initially bare Si(100), with buckled dimers (p(2×2)), then modified (added H: 3.4 per nm²), recoil ejection of H from the surface, kick along the outward normal to the H atom, which has 1 H-Si bond to the surface and is outermost, 1.18 nm² cell at 0 K, one trajectory after a recoil of 3.7 eV | r2SCAN molecular dynamics | rise of the H (at 2.14 fs) 0.53 Å | rise of the H (at 4.94 fs) 1.05 Å | rise of the H (at 9.13 fs) 1.56 Å | rise of the H (at 15.1 fs) 2.05 Å